Simulation summary

r2SCAN+rVV10 run on Zn3O2Te [P21] finished: density = 6.12 g cm⁻³, energy above the convex hull of competing phases = 81 meV/atom, cohesive energy E_c = 3.42 eV per atom
r2SCAN+rVV10 run on trigonal Mg5As2Te2 [P-3m1, no. 164] finished: modulus of rigidity (G) = 10 GPa, Young's modulus E = 26 GPa